Calculated properties

formula & symmetry & theory & result \\
\hline
Co$_4$RuAl & C2/m & r2SCAN meta-GGA & theoretical density 8.86 g/cm3; cohesive energy (E$_{coh}$) 4.70 eV/atom \\
1T-tantalum carbosulfide & P-3m1 & vdW-DF-cx & theoretical density 9.26 g/cm3; energy relative to competing phases 18 meV atom⁻¹; total density of states (TDOS) at E$_F$ 0.26 per eV per atom \\